DFT results

Formula & Case & Functional & Remark & Result \\
\hline
Si(100)-(2×1), with one H on each dimer atom, after replacing 5.1 H per nm² by Cl & 1.18 nm² cell & HSE06//r²SCAN+rVV10 & r2SCAN+rVV10 missed its lab check on level shifts & slab VBM vs. vacuum -6.38 eV; conduction band minimum of the slab relative to vacuum -4.61 eV \\
clean (110)-oriented InP surface & reaction AsH2C(CH3)3(g) → AsHC(CH3)3* + H* (dissociative adsorption; AsHC(CH3)3 goes to the In atom and H to the P atom) at two bonded surface atoms (bare In and bare P), slab area 1.47 nm² per cell & r²SCAN+rVV10 & its k-points omit Γ, so the gap may be too wide & E$_{HOMO}$ (slab, vs. vacuum, before reaction) -5.61 eV; lowest unoccupied energy level of the starting slab with respect to vacuum -3.66 eV \\
α-cristobalite SiO2(101) with 4.9 single silanols per nm² & etch step (*O)3Ge(OH) + HF(g) + H2O(g) → (*O)3GeF + H2O(g) + H2O(g) (HF replacing OH, with H2O as the proton's relay; Ge in place of the reacting Si atom), 1.63 nm² cell & r²SCAN+rVV10 & - & HOMO level of the slab before the etch step (E$_{vac}$ = 0) -8.34 eV; pre-reaction lowest unoccupied energy level of the slab with respect to vacuum -1.97 eV; E$_{HOMO}$ of the reacted slab (E$_{vac}$ = 0, any gas product removed) -8.27 eV; slab LUMO energy vs. vacuum after reaction, with any gas-phase product removed -1.98 eV \\
monolayer MoS$_2$ with 1.4 S per nm² replaced by F & 1.40 nm^2 surface supercell & HSE06//r²SCAN+rVV10 & - & slab VBM vs. vacuum -5.60 eV; conduction band minimum of the slab relative to vacuum -4.38 eV \\
initially bare monoclinic ZrO$_2$ ($\bar{1}$11) surface after exchanging 0.8 O nm⁻² for 2 Cl apiece & 1.33 nm^2 surface supercell & HSE06//r²SCAN+rVV10 & - & slab VBM vs. vacuum -7.85 eV; conduction band minimum of the slab relative to vacuum -2.74 eV \\
pristine α-Al$_2$O$_3$(0001) & etch step *Al + *OH + HBr(g) → *Al-Br + H2O(g) (HBr turning OH into H2O; once the site has reacted with 1 HBr), supercell cross-section 1.37 nm² & r²SCAN+rVV10 & - & E$_{HOMO}$ of the reacted slab (E$_{vac}$ = 0, any gas product removed) -6.89 eV; slab LUMO energy vs. vacuum after reaction, with any gas-phase product removed -2.69 eV; post-reaction outward dipole of the simulation cell minus that of the pre-reaction surface (any gas-phase product excluded) -0.47 e Å \\
bare β-Si3N4(10-10) & etch step PF3(g) → F (on 1 Si) + PF2 (on 1 N), with the surface's N-Si and N-Si parted (PF3 breaking its P-F bond), 1.32 nm² cell & r²SCAN+rVV10 & - & HOMO level of the slab before the etch step (E$_{vac}$ = 0) -5.13 eV; pre-reaction lowest unoccupied energy level of the slab with respect to vacuum -3.27 eV; outward dipole moment of the cell with the products adsorbed, relative to the unreacted surface -0.03 e Å \\
F-covered diamond(100) at 23.7 F atoms/nm², starting from the clean (2×1) symmetric-dimer surface & 1.01 nm^2 surface supercell & r²SCAN+rVV10 & a rebuilt layer, which a real surface needn't reach; r2SCAN+rVV10's magnetism here may be an artefact; this method missed its lab check on level shifts & slab VBM vs. vacuum -8.62 eV; conduction band minimum of the slab relative to vacuum -4.81 eV \\
clean (110)-oriented InP surface & reaction Al (adatom) + In (top layer) → Al (top layer) + In (adatom) (incorporation of an adatom), slab area 1.47 nm² per cell & r²SCAN+rVV10 & its k-points omit Γ, so the gap may be too wide & highest occupied level of the slab (with Al as an adatom, relative to vacuum) -4.66 eV; lowest unoccupied level of the slab (with Al as an adatom, relative to vacuum) -3.91 eV; highest occupied level of the slab (with Al in the top layer, and the In atom that it displaced as an adatom nearby, relative to vacuum) -4.38 eV; lowest unoccupied level of the slab (with Al in the top layer, and the In atom that it displaced as an adatom nearby, relative to vacuum) -3.67 eV \\
2×1-reconstructed silicon (001) surface passivated with hydrogen & reaction GaCH3(g) + H* → GaH(CH3)* (insertion in a surface bond) at a surface Ge atom next to Si, slab area 2.36 nm² per cell & r²SCAN+rVV10 & its k-points omit Γ, so the gap may be too wide & E$_{HOMO}$ (slab, vs. vacuum, before reaction) -5.38 eV; lowest unoccupied energy level of the starting slab with respect to vacuum -3.39 eV \\
GaN(10$\bar{1}$0) surface with one OH on every surface Ga atom and one H on every surface N atom & etch step *Ga + *OH + HF(g) → *Ga-F + H2O(g) (HF turning OH into H2O), supercell cross-section 0.99 nm² & r²SCAN+rVV10 & - & HOMO level of the slab before the etch step (E$_{vac}$ = 0) -6.52 eV; pre-reaction lowest unoccupied energy level of the slab with respect to vacuum -3.64 eV; transition-state shift in the cell's outward dipole moment, referenced to the surface before the step 0.04 e Å \\
hydroxylated (001)-oriented monoclinic HfO$_2$ with 7.6 bridging OH nm⁻², plus 3.8 adsorbed HF nm⁻² & 1.05 nm^2 surface supercell & HSE06//r²SCAN+rVV10 & - & slab VBM vs. vacuum -8.06 eV; conduction band minimum of the slab relative to vacuum -2.20 eV \\
Ge(100)-(2×1):H with one H per dimer atom & etch step (*Ge)2(*GeH)GeH + HF(g) + HF(g) → (*Ge)2(*GeH)GeF + HF(g) + H2(g) (HF replacing H, with a second HF as the proton's relay), supercell cross-section 1.28 nm² & r²SCAN+rVV10 & its k-points omit Γ, so the gap may be too wide & HOMO level of the slab before the etch step (E$_{vac}$ = 0) -4.92 eV; pre-reaction lowest unoccupied energy level of the slab with respect to vacuum -3.54 eV; E$_{HOMO}$ of the reacted slab (E$_{vac}$ = 0, any gas product removed) -5.22 eV \\
amorphous WO$_3$ with 4.1 OH/nm² (model of the native oxide on W) & inhibitor layer of acetic acid (bound by AcOH + OH* → C2H3O2* + H2O), 1.46 nm² supercell, coverage of 0.7 molecules/nm² & r²SCAN+rVV10 & one patch of a glass that a learned potential made & HOMO level of the slab relative to vacuum -7.61 eV; conduction band minimum of the slab relative to vacuum -5.08 eV \\
fluorine-terminated bixbyite-type In$_2$O$_3$(111) with a F surface density of 3.4 nm⁻² & 1.78 nm^2 surface supercell & HSE06-D3(BJ)//r²SCAN+rVV10 & - & slab VBM vs. vacuum -7.94 eV; conduction band minimum of the slab relative to vacuum -4.98 eV \\
initially bare wurtzite ZnO(10-10), after replacing 4.5 O per nm² by 2 Br each & 1.34 nm² cell & r²SCAN+rVV10 & a rebuilt layer, which a real surface needn't reach & slab VBM vs. vacuum -6.29 eV; conduction band minimum of the slab relative to vacuum -5.18 eV \\
amorphous Ta2O5 with 4.7 OH per nm² & inhibitor layer of aniline (bound by aniline + OH* → C6H6N* + H2O), 1.27 nm² cell, 0.8 molecules per nm² & r²SCAN+rVV10 & one patch of a glass that a learned potential made; the slab has a lower form & HOMO level of the slab relative to vacuum -5.14 eV; conduction band minimum of the slab relative to vacuum -3.16 eV \\
NH$_2$/H-terminated AlN(10$\bar{1}$0) (one NH$_2$ per surface Al, one H per surface N) & reaction N-AlMe(OiPr)* + NH2 → N-AlMe(OCMe2)* + NH3 (hydrogen abstraction by a radical; following N-H* + AlMe2(OiPr) → N-AlMe(OiPr)* + CH4; the grafted Al is bonded to one N and one NH2 of the surface), slab area 0.93 nm² per cell & r²SCAN+rVV10 & - & E$_{HOMO}$ (slab, vs. vacuum, before reaction) -5.24 eV; lowest unoccupied energy level of the starting slab with respect to vacuum -1.06 eV; vacuum-referenced highest occupied level of the reacted slab once any volatile product has desorbed -3.45 eV; energy of the slab's lowest unoccupied state relative to the vacuum level after reaction and removal of any gas-phase product -1.26 eV \\
amorphous MoO3 with 4.1 OH per nm² (a model of molybdenum's native oxide) & full inhibitor layer of ethanol (bound by EtOH + OH* → C2H5O* + H2O), 1.46 nm² cell, 3.4 molecules per nm² & r²SCAN+rVV10 & one patch of a glass that a learned potential made & HOMO level of the slab relative to vacuum -7.25 eV; conduction band minimum of the slab relative to vacuum -5.17 eV \\
(111)-oriented bixbyite Sc$_2$O$_3$ with a clean surface & 1.67 nm^2 surface supercell & r²SCAN+rVV10 & - & slab VBM vs. vacuum -6.40 eV; conduction band minimum of the slab relative to vacuum -2.27 eV \\
clean (110)-oriented InP surface & reaction Sb (adatom) + P (top layer) → Sb (top layer) + P (adatom) (incorporation of an adatom), slab area 1.47 nm² per cell & r²SCAN+rVV10 & its k-points omit Γ, so the gap may be too wide & highest occupied level of the slab (with Sb as an adatom, relative to vacuum) -5.31 eV; lowest unoccupied level of the slab (with Sb as an adatom, relative to vacuum) -4.41 eV \\